Q: What does DFT (r2SCAN) give for Au$_{2}$Rh$_{2}$Sr$_{4}$CN (I4/mmm)?
A: The bulk modulus B$_{0}$ is 71 GPa.

Task: estimate the BLYP result for the (0001) surface of Au3Cu3Ga (P63/m) (11.2 Å film) (remark: doubtful: it includes the strain energy of another functional's geometry).
Answer: surface energy σ 0.5 J m-2

Task: estimate the mBEEF result for a neutral Pt vacancy (VPt) in PtRhMo$_{2}$ (Pmm2) (32-atom cell, from the pure elements) (remark: doubtful: it includes the strain energy of another functional's geometry).
Answer: defect formation enthalpy ΔH$_{f}$ 4.1 eV

Task: estimate the hybrid DFT (HSE06) result for Al$_{2}$InSb$_{3}$ (C2).
Answer: separation of the closest pair of atoms 2.665 Å

Task: estimate the DFT (PBEsol) result for P-site Pb (PbP) (site 6 of 8) in BaP$_{10}$ (Cmc2$_{1}$) (1 in 60).
Answer: ΔE$_{sub}$ 1.4 eV

Q: What does hybrid DFT (HSE06) give for the (10-11) Cr$_{6}$ScGe$_{6}$ surface (P6/mmm) (11.5 Å film) (remark: doubtful: the cells may be in different spin or electronic states, so their differences needn't come from the stated change)?
A: The DOS within ~0.2 eV of E$_{F}$ is 0.399 states/eV per atom.

Task: estimate the DFT (r2SCAN) result for InAg$_{2}$Au$_{3}$ (Pmmn).
Answer: DOS within ~0.4 eV of E$_{F}$ 0.265 states/eV per atom

Task: estimate the DFT (PBEsol) result for a neutral Fe vacancy ($\mathrm{Vac_{Fe}}$) in wolframite-type VFeO$_{4}$ (24-atom cell) (remark: not the ground state; doubtful: the cell isn't fully relaxed).
Answer: net μ$_{spin}$ per cell 10 Bohr magnetons and largest on-site spin moment 3.609 Bohr magnetons

Q: What does DFT (LDA) give for InAlPSb (Cc)?
A: The harmonic mean of the directional hole effective masses is 0.135 m0.

Task: estimate the DFT (r2SCAN) result for Al-site Fe (FeAl) in monoclinic NbAlO$_{4}$ (25% Fe).
Answer: net μ$_{spin}$ per cell 5 Bohr magnetons and largest on-site spin moment 3.998 Bohr magnetons

Task: estimate the optB88-vdW result for neutral antisite Bi on the Cu sublattice (BiCu) in BiCuBa (P-6m2) (24-atom cell, from the pure elements).
Answer: defect formation enthalpy ΔH$_{f}$ 0.2 eV

Q: What does hybrid DFT (HSE06) give for neutral antisite Si on the Ge sublattice (SiGe) (site 1 of 3) in ordered Sn$_{0.5}$Si$_{3.5}$Ge$_{3}$C (Imm2) (32-atom cell)?
A: The DOS within ~0.4 eV of E$_{F}$ is 0.117 states/eV per atom.

Q: What does DFT (PBEsol) give for a neutral O interstitial defect ($\mathrm{O_{i}}$) in Pb$_{6}$S$_{2}$SeTe$_{3}$ (C2) (36-atom cell, from the pure elements)?
A: The defect formation enthalpy ΔH$_{f}$ is 0.3 eV.

Q: What does DFT (r2SCAN) give for Rh$_{4}$Y$_{2}$MgP$_{3}$ (C222)?
A: The DOS within ~0.4 eV of E$_{F}$ is 0.413 states/eV per atom.

Task: estimate the MACE-MPA-0 (machine-learned potential) result for ordered AlP$_{0.5}$As$_{0.25}$Sb$_{0.25}$ (P3m1).
Answer: E$_{f}$ -0.4 eV/atom

Q: What does DFT (PBEsol) give for Pd$_{2}$Te (I4/mmm)?
A: The E$_{f}$ is -0.3 eV/atom.

Task: estimate the PET-OMat-S (machine-learned potential) result for PtMgAs (F-43m).
Answer: speed of sound (longitudinal, polycrystalline) 3.736 km s⁻¹, transverse elastic wave velocity in the polycrystal 1.509 km s⁻¹ and Debye temperature from elastic constants 190.1 K

Task: estimate the rVV10 result for the neutral tungsten vacancy (Vac_W) (next to 6 Te) in W2V2S5Te3 (P3m1) (36 atoms per supercell).
Answer: DOS within ~0.4 eV of E$_{F}$ 0.475 states/eV per atom, electron spin polarization in an energy window around E$_{F}$ -17.19 %, net μ$_{spin}$ per cell 4.721 Bohr magnetons and largest on-site spin moment 0.799 Bohr magnetons

Q: What does DFT (r2SCAN) give for the (010) ZnCa$_{3}$Sr surface (Cm) (4.1 Å film) (remark: doubtful)?
A: The DOS within ~0.2 eV of E$_{F}$ is 1.016 states/eV per atom.

Task: estimate the DFT (r2SCAN) result for the (100) surface of CdHg2STe2 (Imm2) (8.9 Å film).
Answer: electron affinity χ 4.6 eV

Task: estimate the DFT (PBEsol) result for the (100) Nb$_{2}$ZrC$_{2}$ surface (Immm) (8.1 Å film).
Answer: surface energy σ 3.4 J m-2

Task: estimate the vdW-DF result for the (100) surface of YNiZn3 (P21/m) (12.1 Å film).
Answer: computed bandgap 0.0 eV

Q: What does r2SCAN+rVV10 give for the (0001) Ni$_{7}$Fe$_{2}$ surface (P-31m) (18.1 Å film)?
A: The vacuum work function is 4.9 eV.

Task: estimate the r2SCAN+SOC result for a neutral Sn vacancy (10-fold site) in Ni3Sn4 (R-3m) (28-atom cell).
Answer: DOS within ~0.4 eV of E$_{F}$ 0.435 states/eV per atom

Task: estimate the MACE-MPA-0 (machine-learned potential) result for Pt$_{2}$YBaP$_{2}$ (P-3m1).
Answer: lowest zone-centre optic mode frequency (negative when imaginary) 58.65 cm-1

Task: estimate the optB88-vdW result for As substituting for Nb in KNbO3 (Pm) (1 in 8) (remark: doubtful: it includes the strain energy of another functional's geometry).
Answer: ΔE$_{sub}$ 6.9 eV

Task: estimate the PET-OMat-S (machine-learned potential) result for a neutral Al vacancy (VAl) (site 2 of 2) in ordered Ga$_{0.5}$Al$_{0.5}$Sb (R3m) (32-atom cell, from the pure elements).
Answer: defect formation enthalpy ΔH$_{f}$ 2.2 eV

Task: estimate the r2SCAN+D3(BJ) result for a nanosheet of Mo$_{3}$S$_{2}$Se$_{3}$Te (Cm) (1 layer).
Answer: electron band mass 0.53 m0

Task: estimate the DFT (PBEsol) result for the (100) BiMnS$_{2}$Br surface (C2/m) (18.7 Å film) (remark: not the ground state).
Answer: surface energy σ 0.4 J m-2

Q: What does DFT (PBEsol) give for BiSbIn$_{2}$O$_{6}$ (R3)?
A: The mean atomic volume is 14 Å3/atom.

Q: What does DFT (r2SCAN) give for a (110)-oriented film of AlRu$_{2}$Mo (about 8 Å thick, with Co for the outermost Ru) (remark: doubtful)?
A: The vacuum work function is 4.7 eV.

Q: What does optB88-vdW give for Zn substituting for Ge (site 2 of 3) in IrGe4 (P3121) (1 in 24) (remark: doubtful: it includes the strain energy of another functional's geometry)?
A: The ΔE$_{sub}$ is 0.4 eV.